DFT results

formula	system	method	remark	s-electron gain inside the atomic sphere vs. the same atom with no defect
amorphous InGaZnO4 of low density (5.53 g/cm³)	In atom (with a share of the trapped electrons; neighbours O at 2.22, 2.31, 2.36 and 2.43 Å; nearest metal Zn at 2.96 Å; 2.47 Å from the defect) at interstitial H (charge -1; as a hydroxyl; nearest metals Zn at 2.4 Å, In at 2.5 Å, In at 2.5 Å, In at 2.6 Å and Ga at 2.9 Å)	DFT (r2SCAN)	a learned potential made the glass; it may ionize in a larger cell; metals trap two of the electrons, and in HSE06 such forms are almost never as stable as charge +1	0.26